Simulation summary

Calculations on the unimolecular decomposition of SnCl2I2(g) to SnClI2(g) and Cl(g) with CCSD(T)//ωB97X-D3(BJ) (remark: not checked against measurements) yield a bond cleavage energy at 0 K of 3.46 eV.
Calculations on the gas-phase dissociation Zn(dmae) → Zn + dmae (dmae: 2-dimethylaminoethoxo) with r2SCAN-D4//ωB97X-D3(BJ) (remark: not checked against measurements) yield a bond cleavage energy at 0 K of 1.59 eV.
With ωB97M-V//ωB97X-D3(BJ), we obtain for the gas-phase dissociation NbMe2 → NbMe + CH3 (remark: not checked against measurements) a bond cleavage energy at 0 K of 2.82 eV.
Calculations on the gas-phase dissociation TiCl3(OMe) → TiCl3 + OCH3 with CCSD(T)//ωB97X-D3(BJ) (remark: not checked against measurements; some of this molecule's thresholds have a large triples correction) yield a bond cleavage energy at 0 K of 4.31 eV.
Calculations on the gas-phase dissociation TiCl3(OPh) → TiCl3 + OPh with r2SCAN-D4//ωB97X-D3(BJ) (remark: not checked against measurements) yield a bond cleavage energy at 0 K of 3.43 eV.
Calculations on the gas-phase dissociation SiMe3(OEt) → SiMe3 + OEt with PBE0-D3(BJ)//ωB97X-D3(BJ) (remark: not checked against measurements; a structure keeps a stray imaginary mode) yield a bond cleavage energy at 0 K of 4.72 eV.
With ωB97M-V//ωB97X-D3(BJ), we obtain for the gas-phase dissociation GeH(NMe2)2 → Ge(NMe2)2 + H (remark: not checked against measurements) a bond cleavage energy at 0 K of 1.27 eV.
With ωB97M-V//ωB97X-D3(BJ), we obtain for the gas-phase dissociation W(NtBu)(NMe2)2 → W(NtBu)(NMe2) + NMe2 (remark: not checked against measurements; a ground state's spin is unsure) a bond cleavage energy at 0 K of 4.09 eV.